Ti8CN3 (C222)
functional: GFN1-xTB (tight binding)
alloy formation enthalpy from the I41/amd parent compounds Ti2N and Ti2C: -9.039 meV/atom

orthorhombic Ti4CN (F222)
functional: SCAN
remark: doubtful: it includes the strain energy of another functional's geometry
alloy formation enthalpy from the I41/amd parent compounds Ti2N and Ti2C: -10.77 meV/atom